DFT results

The band of the Mo-Cl stretch of Cl bonded to Mo (mixed with the Mo-O stretch of OH bonded to Mo and Si; 2 modes per cell) at the reacting site before the step O-H* + O-MoCl4* → (O)2MoCl3* + HCl (earlier: MoCl5 binds at O-H and loses Cl as HCl) on amorphous SiO2 with 4.1 OH per nm² (1.5 nm² cell) was studied in rev-vdW-DF2 (remark: such values missed their lab check in r2SCAN+rVV10; one small patch, and a learned potential made the glass; less sure, as it couples to atoms that were held), where its intensity-weighted band center in the harmonic approximation equals 414 cm-1.
The band of the Al-O stretch of OH bonded to two Al (the higher in wavenumber of 2 such; one mode per cell) at the reacting site after the step O-SiMe3* + TiCl4 → O-TiCl3* + SiMe3Cl (earlier: SiMe3(NMe2) binds at O-H and loses NMe2 as HNMe2) on hydroxylated (0001) surface of α-Al$_2$O$_3$ at a bridging OH coverage of 15.3 nm⁻² (lateral cell size 1.4 nm²) was studied in DFT (PBEsol) (remark: such values missed their lab check in r2SCAN+rVV10; the product may have lower forms; less sure, as it couples to atoms that were held), where its harmonic vibrational wavenumber ν̃ equals 687 cm-1.
Within DFT (PBEsol), the band of the scissor of SiH2 bonded to N and O (one mode per cell) at the reacting site before the step O-H* + O-SiH2(NHtBu)* → (O)2SiH2* + tBuNH2 (earlier: SiH2(NHtBu)2 binds at O-H and loses NHtBu as tBuNH2) on amorphous InGaZnO4 with 6.9 OH per nm² (1.2 nm² cell) (remark: such values missed their lab check in r2SCAN+rVV10; one small patch, and a learned potential made the glass) is found to have a harmonic vibrational wavenumber ν̃ of 897 cm-1.
Within DFT (PBEsol), the band of the Si-N stretch of NH bonded to Ru and Si (one mode per cell) at the reacting site after the step N-H* + Ru(EtCp)(dmpd) → N-Ru(EtCp)* + Hdmpd (dmpd = 2,4-dimethylpentadienyl) on β-Si3N4(0001) with 6.0 NH2 and 6.0 NH per nm² (1.5 nm² cell) (remark: such values missed their lab check in r2SCAN+rVV10; the product may have lower forms) is found to have a harmonic vibrational wavenumber ν̃ of 873 cm-1.
The band of the C-O stretch of O bonded to C and Ru (the lower in wavenumber of 2 such; one mode per cell) at the reacting site before the step W(CO)5* → W(CO)4* + CO* (earlier: W(CO)6 dissociates at its bond to CO) on uncovered (0001) face of ruthenium (lateral cell size 1.0 nm²) was studied in DFT (PBEsol) (remark: such values missed their lab check in r2SCAN+rVV10), where its harmonic vibrational wavenumber ν̃ equals 1474 cm-1.
Within DFT (PBEsol), Al on Ge's site next to N on Ge's site in diamond-cubic Ge (space group Fd-3m) (at the measured lattice, charge 0, C3v symmetry, local vibrational mode: the 2nd highest of 4, 2-fold degenerate) is found to have a vibrational wavenumber in the harmonic approximation using a cell with 64 sites and a single k point of 381 cm-1.
A complex of a magnesium atom occupying a silicon lattice site and a silicon-on-carbon antisite in 4H-silicon carbide (4H polytype, charge +3, Cs symmetry, local vibrational mode: the highest of 4, mainly a stretch of C-Si, in a phonon gap) was studied in HSE06 at r2SCAN's lattice (remark: its lab check passed, but had no case like this), where its ω$_{harm}$ equals 701 cm-1.
Within r2SCAN meta-GGA, Mg on Hf's site next to Si on Hf's site in HfO2 (space group Pca21) (charge -3, C1 symmetry, local vibrational mode: the 2nd highest of 2, mainly a stretch of O-Si) (remark: its lab check passed, but had no case like this; may lie within the host's longitudinal optical band) is found to have an ω$_{harm}$ of 818 cm-1 and a harmonic frequency with the defect's ²⁸Si replaced by ³⁰Si of 811 cm-1.